| compound | case | theory | remark | binding energy per atom relative to isolated adatoms (positive = bound) [eV] | E_detach (one atom to an isolated adatom) [eV] | average binding energy per atom of the supported cluster, free-atom reference (positive = bound) [eV] | fragmentation energy into adsorbed clusters of 3 and 2 atoms [eV] |
|---|---|---|---|---|---|---|---|
| In_5 cluster supported on a WSe2 monolayer | lowest form found, unreacted with the surface | r²SCAN+rVV10 | this method missed its lab check; a larger cell may hold a lower, longer shape | 0.79 | 0.84 | 1.70 | 1.81 |